{"formula": "O at the (10-13)[1-210] symmetric tilt grain boundary of hcp Ru", "case": "area per solute atom of 0.67 nm²", "xc": "DFT-PBEsol", "remark": "the same calculation in r2SCAN missed its lab check", "solute trapping energy at the most stable trap site relative to an interstitial site in bulk Ru, negative if trapped [eV]": -1.16}